Formula & Symmetry & Case & Functional & Remark & Result \\
\hline
4H-SiC & #186 & Sc$_{\mathrm{Si}}$-P$_{\mathrm{C}}$ pair, 4H polytype, charge +1, spin 1/2, on the quasi-cubic site of C and the quasi-cubic site of Si, about Cs symmetry, nucleus: C with 4 Si at 1.87 to 1.90 Å, 2.77 Å from the atom with the most spin, mean of 2 alike & r²SCAN on HSE06 geometries & - & net unpaired spin inside the atomic Voronoi polyhedron 0.068 electrons \\
hexagonal Zr & #194 & Zr-site V at an ⟨a⟩ edge dislocation of the prismatic slip system, dislocation with 1/3⟨11-20⟩ Burgers vector on the (1$\bar{1}$00) slip plane, line sense along [0001], supercell length 10.2 Å per defect along the line & GGA-PBEsol & - & V nearest-neighbour distance in bulk 3.07 Å; net charge on the vanadium atom from Löwdin population analysis, in the bulk 0.42 e; Hirshfeld magnetic moment of V in the bulk 1.21 Bohr magnetons \\
β-Ga$_2$O$_3$($\bar{2}$01) capped with amorphous Al$_2$O$_3$ & - & Al atom (bonded to 4 O at 1.78 to 1.86 Å; 1.7 Å from the defect's centre; 3.0 Å into the amorphous Al2O3 from the interface) at an O vacancy (charge +2; 1.9 Å into the amorphous Al2O3 from the interface) in a stack & PBEsol ΔSCF on HSE06 geometries & atoms' shifts narrowly missed their lab check; one small model of the interface; the glass has partly ordered; the frozen core made Al's shifts 12% off in test molecules & Al 2p CLS vs. the same atom with the defect absent 0.97 eV; Al 2p initial-state shift referenced to the same atom without the defect 0.96 eV; Al 2p ΔBE, final-state part (with defect minus without, same atom) 0.01 eV \\
shorted FeCAP made of (001)-oriented Pca21 Hf$_{0.5}$Zr$_{0.5}$O$_2$ and (111)-oriented, nitrogen-terminated TiN electrodes & - & 8 cation planes, ordered alloy model, TiN in the rock-salt structure strained to fit the film, abrupt interfaces with a single polar domain, P counted from cubic fluorite, plane numbering from the interface the polarization is directed away from & r²SCAN+rVV10 & not checked against measurements; an electrode reconstructed & average atoms-in-molecules (AIM) charge per cation in cation layer 1 2.62 e; average atoms-in-molecules (AIM) charge per cation in cation layer 2 2.67 e; average atoms-in-molecules (AIM) charge per cation in cation layer 3 2.67 e; average atoms-in-molecules (AIM) charge per cation in cation layer 4 2.67 e; average atoms-in-molecules (AIM) charge per cation in cation layer 5 2.67 e; average atoms-in-molecules (AIM) charge per cation in cation layer 6 2.67 e \\
Ca-Ti co-doped wurtzite AlN with 16.7% Ca and 16.7% Ti on the cation sites & - & uniform switching path through layered-hexagonal, (0001) film, ε$_{biax}$ = -1%, one quasirandom Al$_{32}$Ca$_8$Ti$_8$N$_{48}$ cell & GGA-PBEsol & not checked against measurements & ferroelectric switching barrier 356.7 meV per formula unit; energy difference between the reversed and initial states at fixed dopant positions -5.0 meV per formula unit; ½ΔP on switching, c-axis component 123.1 μC cm⁻² \\
α-cristobalite SiO2(101) with 4.9 single silanols per nm² & - & band of the rock of CH3 bonded to N (mixed with the antisymmetric N-C stretch of CH3 bonded to N; the 4th highest in wavenumber of 4 such; 4 modes per cell) at the reacting site after the step O-H* + SiMe2(NMe2)2 → O-SiMe(NMe2)2* + CH4, 1.6 nm² cell & GGA-PBEsol & not checked against measurements; the product may have lower forms & I$_{IR}$ per cell (E ⊥ surface) 7.8 km/mol \\
β-Si3N4(10-10) with 4.5 NH2 and 4.5 NH per nm² & - & etch step (*N)3Si(OH) + H2O(g) → (*N)2Si(OH)2 + *NH (H2O breaking the Si-N back bond, with a neighbouring group of the surface as the proton's relay), 1.32 nm² cell & transition-state theory on rev-vdW-DF2//r²SCAN+rVV10 & r2SCAN+rVV10 missed its lab check on barriers & log10 of the rate of passage through the TS in s⁻¹ per free site from the gas-phase reactant at 1 Torr and 25 °C -31.9; log10 of the rate of passage through the TS in s⁻¹ per free site from the gas-phase reactant at 1 Torr and 250 °C -17.6; log10 of the rate of passage through the TS in s⁻¹ per free site from the gas-phase reactant at 1 Torr and 600 °C -9.8; log10 of the rate constant in s⁻¹ for passage from the adsorbed state through the TS at 25 °C -30.7; log10 of the rate constant in s⁻¹ for passage from the adsorbed state through the TS at 250 °C -12.5; log10 of the rate constant in s⁻¹ for passage from the adsorbed state through the TS at 600 °C -2.9 \\
alpha-Al$_2$O$_3$ & - & N$_{\mathrm{O}}$-Mg$_{\mathrm{Al}}$ pair, charge +3, C1 symmetry, local vibrational mode: the highest of 2 & PBEsol at r²SCAN's lattice & its lab check passed, but had no case like this & harmonic frequency ω 1104 cm⁻¹ \\
the reaction Sc(acac)2* → Sc(CH3C(O)CHC(CH2)O)(acac)* + H* on Sc/Si-terminated ScSi(010) (axes c < a < b) & - & acac: acetylacetonate & optB88-vdW//rev-vdW-DF2 & this method puts whole depositions too far uphill & surface reaction energy ΔE, each adsorbate in its own cell -0.43 eV \\
amorphous In-Ga-Zn oxide (In:Ga:Zn = 2:1:3) & - & O atom (bonded to 1 In, 1 Ga and 2 Zn; 2.98 Å from the defect) at an O vacancy holding two H (charge 0; as two H on metals; the missing O was bonded to 3 In and 1 Zn; nearest metals In at 2.0 Å, In at 2.1 Å, Zn at 2.5 Å, In at 2.6 Å and Zn at 3.2 Å) & r²SCAN & such values missed their lab check; a learned potential made the glass & nuclear quadrupole coupling constant C_Q of ¹⁷O 3.57 MHz; asymmetry parameter of the nuclear quadrupole interaction 0.65 \\
gaseous Ga(CH3)(OH)2 & - & - & ωB97X-D3(BJ) & - & dipole moment μ 2.34 D \\
ruthenium(0001) carrying a quarter monolayer of oxygen in hcp hollows, (2×2) & - & band of the antisymmetric deformation of CH3 bonded to C (mixed with the umbrella of CH3 bonded to C; the lower in wavenumber of 2 such; one mode per cell) at the reacting site after the step ZnEt2 → ZnEt* + Et*, cell area 1.0 nm² & GGA-PBEsol & such values missed their lab check in r2SCAN+rVV10; the product may have lower forms & harmonic frequency ω 1265 cm⁻¹ \\
pristine AlN (10$\bar{1}$0) facet & - & C atom (bonded to 3 H and Pt; C-Pt 2.05 Å; one of 2 alike) of adsorbed Pt(MeCp)Me3 (with a ligand detached from its metal), surface concentration Γ = 1.08 nm⁻² & r²SCAN ΔSCF on r²SCAN+rVV10 geometries & not checked against measurements; partly dissociated, with a bond stretched by over 18% & core-level C 1s binding-energy shift (relative to C bonded to 3 H and Pt in gaseous Pt(MeCp)Me3) -0.24 eV; initial-state part of the C 1s shift (relative to C bonded to 3 H and Pt in gaseous Pt(MeCp)Me3) 0.94 eV; final-state (screening) part of the C 1s shift (relative to C bonded to 3 H and Pt in gaseous Pt(MeCp)Me3) -1.18 eV \\
Zn4SeS3 & P-43m & B on Se's site, an ordered alloy & DD-RSH-CAM & a further charge may be stable & maximum stable charge state 5 e; lowest thermodynamically stable charge state -2 e \\
GaAs:Hf (F-43m, N_Hf = 3.4×10²⁰ cm⁻³, 1.56% of Ga sites) & - & periodically doped with neutral impurities, r2SCAN cell parameters from before doping, excluding SOC & TASK on r²SCAN geometries & not checked against measurements & calculated majority-spin in-gap impurity band centroid above the valence band edge 1.55 eV; calculated bottom of the majority-spin impurity band in the band gap, measured from the valence band maximum 1.47 eV; calculated energy from the top of the valence band to the top of the majority-spin impurity band within the bandgap 1.57 eV; in-gap impurity band filling (majority spin) 70 %; in-gap IB weight on Hf (majority spin, ↑) 63 %; percentage of the dopant-induced majority-spin band in the gap residing on the atoms next to hafnium 4 % \\
reaction Hf(N(CH3)2)2(Cp)* → Hf(N(CH3)2)(Cp)* + N(CH3)2* on Si-terminated HfSi(210) (axes b < c < a) & - & - & harmonic transition-state theory on optB88-vdW//rev-vdW-DF2 & the same calculation in rev-vdW-DF2 missed its lab check on barriers & log₁₀ of the forward rate constant k$_f$ (s⁻¹) at 200 °C 2.7; log₁₀ of the forward rate constant k$_f$ (s⁻¹) at 300 °C 4.6; log₁₀ of the forward rate constant k$_f$ (s⁻¹) at 400 °C 6.0; log10 of the reverse rate constant in s⁻¹ at 300 °C, per site at unit coverages 5.9 \\
N_O defect near the Al$_2$SiO$_5$-on-GaN(0001) interface & - & a-Al$_2$SiO$_5$ on Ga-face GaN(0001), interface 1, 0.8 Å into the a-Al$_2$SiO$_5$, 2 Al + 1 Ga neighbours & HISS & one site in one model; a metastable level in HSE06; not converged with the cell's size; the same calculation in HSE06 missed its lab check & +2/+1 CTL relative to the GaN VBM 2.23 eV; +1/0 CTL relative to the GaN VBM 0.92 eV \\
ligand-exchange channel leading from SiH(CH$_3$)$_2$(N(CH$_3$)$_2$) + AlH$_3$ to SiH$_2$(CH$_3$)(N(CH$_3$)$_2$) + AlH$_2$(CH$_3$) in the gas phase & - & - & r²SCAN-D4//ωB97X-D3(BJ) & not checked against measurements & ΔH of reaction at 298 K 1.2 kJ mol⁻¹ \\
amorphous phase of In-Ga-Zn-O with 2:3:1 cation stoichiometry & - & O atom (bonded to 2 In and 1 Ga at 1.87 to 2.11 Å), non-defective cell, melt-quench realization 6 & r²SCAN & such values missed their lab check; a learned potential made the glass & nuclear quadrupole coupling constant C_Q of ¹⁷O 4.35 MHz; asymmetry parameter of the nuclear quadrupole interaction 0.57 \\
fluorinated ($\bar{1}$11) face of monoclinic-phase HfO$_2$ carrying 18.3 fluorine atoms per square nanometer & - & surface F atom (bonded to Hf; 0.5 Å below the adsorbate-free surface's top heavy atom) beside reacted AlHMe2 (split into CH3Al (on F) and CH4 (with no bond to the surface)), surface concentration Γ = 0.76 nm⁻² & r²SCAN ΔSCF on r²SCAN+rVV10 geometries & its lab check passed, but had no case like this; the surface is metastable, as it has a lower form; other products may be lower & F 1s binding energy (referenced to the vacuum level of the adsorbate-free surface, calibrated to one measured line) 691.27 eV \\
oxygen vacancy with incorporated sulfur near the interface between amorphous ZrO$_2$ and the amorphous Al$_2$O$_3$ beneath it & - & distance from interface 1 into the amorphous Al$_2$O$_3$: 0.1 Å & HSE & one site in one model; this method missed its lab check & isotropic S-33 hyperfine coupling constant of the atom with the largest spin density, charge state +3 42.7 MHz \\
GaSb-I & - & H$_{\mathrm{i}}$-V$_{\mathrm{Sb}}$ pair, charge 0, atom: Ga with 3 Sb at 2.61 Å, 3.1 Å from the defect & r²SCAN & - & net Bader charge on Ga in the ground state 0.31 e; Δq$_{Bader}$(Ga) relative to the pristine bulk 0.00 e \\
hydrogen-passivated Ge(100)-2×1 surface with one hydrogen atom on each dimer atom & - & etch step (*Ge)2(*GeH)GeCl + HCl(g) → (*Ge)2GeCl2 + *GeH2 (HCl breaking the Ge-Ge dimer bond), 1.28 nm² surface cell & RPBE//r²SCAN+rVV10 & r2SCAN+rVV10 missed its lab check on barriers & activation energy from the adsorbed state 1.68 eV; relative TS energy (separated reactants = 0) 1.68 eV; back-reaction barrier 1.09 eV \\
SiH$_2$I$_2$/iPr-dad-covered CoSi$_2$(111) (Si-terminated, 0.7 iPr-dad/nm²) & - & 1.49 nm² cell, iPr-dad: 1,4-diisopropyl-1,4-diazabutadiene & rev-vdW-DF2 & - & net charge of the adsorbed species by Bader analysis -0.01 e; work function shift upon adsorption 0.03 eV; highest harmonic vibrational frequency of the adsorbate 2175 cm⁻¹ \\
product complex of the gas-phase ligand exchange Mo((CH3)3CN)2(N(CH3)2)2 + AlH3 → MoH((CH3)3CN)2(N(CH3)2) + AlH2(N(CH3)2) & - & multiplicity: singlet & ωB97X-D3(BJ) & - & d(Al–N) for the bond formed by the reaction 1.92 Å; Al-N Mayer bond order (bond formed by the reaction) 0.67 \\
cubic Nb$_3$Al & #223 & isolated [111] wire in vacuum, 0.77 nm in diameter,, Al$_6$Nb$_{18}$ per period, 24 atoms in total & PBEsol on rescaled r²SCAN geometries & not checked against measurements & energy per atom relative to the bulk crystal at 0 K 1.343 eV atom⁻¹; surface excess energy based on nominal area at 0 K 2.40 J m-2 \\
gaseous P(CF3)2 & - & name: bis(trifluoromethyl)phosphorus & G0W0@ωB97X-D3(BJ)//ωB97X-D3(BJ) & not checked against measurements & IE of occupied level 13, numbered from the top with degenerate levels merged 22.2 eV; IE of occupied level 14, numbered from the top with degenerate levels merged 24.0 eV; IE of occupied level 15, numbered from the top with degenerate levels merged 24.7 eV; IE of occupied level 16, numbered from the top with degenerate levels merged 24.8 eV; IE of occupied level 17, numbered from the top with degenerate levels merged 38.6 eV; IE of occupied level 19, numbered from the top with degenerate levels merged 41.2 eV \\
Nb_Ir in IrAl(110) (Al/Ir-terminated, site depth 4.4 Å) & - & - & RPBE on rescaled rev-vdW-DF2 geometries & the same calculation in rev-vdW-DF2 missed its lab check on pure metals & substitutional energy of Nb at the Ir site (μ_Nb and μ_Ir from the pure solids) 2.59 eV \\
gaseous SiMe2(NCO) & - & name: (isocyanato)dimethylsilicon & binary-encounter-Bethe (BEB) theory on G0W0 levels//ωB97X-D3(BJ) & not checked against measurements & total electron-impact ionization cross section at 10 eV 0.267 Å²; total electron-impact ionization cross section at 12 eV 0.648 Å²; total electron-impact ionization cross section at 15 eV 1.79 Å²; total electron-impact ionization cross section at 20 eV 4.93 Å²; total electron-impact ionization cross section at 30 eV 9.54 Å²; total electron-impact ionization cross section at 50 eV 13.4 Å² \\
*CH$_3$CH$_2$I → *CH$_3$CHI + *H on Ir(111) predosed with iodine to 4.8 atoms nm⁻² & - & surface cell area 1.03 nm² & optB88-vdW//rev-vdW-DF2 & the same calculation in rev-vdW-DF2 missed its lab check on clean surfaces' barriers; an adsorbed state may be short-lived & activation barrier for the back reaction starting from separately adsorbed products 0.87 eV \\
amorphous In-Ga oxide (In:Ga = 1:1) & - & O atom (neighbours Ga at 1.82 Å (which has 4 O), Ga at 1.87 Å (4 O), In at 2.14 Å (5 O); 2.8 Å from the defect) at an O vacancy (charge +1; the missing O was bonded to 1 In and 2 Ga; nearest metals Ga at 1.6 Å, In at 2.1 Å, Ga at 2.8 Å, In at 3.4 Å and Ga at 3.5 Å) & HSE06 on r²SCAN geometries & a learned potential made the glass & N$_s$↑ − N$_s$↓ in the atom's PAW sphere 0.006 electrons; p component of the local spin magnetization in the PAW sphere 0.032 electrons \\
a Ga vacancy near the interface of Al2O3 on As-terminated In0.5Ga0.5As(001) & - & 8.4 Å into the In0.5Ga0.5As from interface 2, the lower As-terminated (001) face of In0.5Ga0.5As against Al2O3, at a site bonded to 4 As & TASK & one site in one model; the defect moves or rebonds away from this site; the same calculation in HSE06 missed its lab check & effective electron correlation energy, U_eff, of the defect in charge state -1 -0.40 eV \\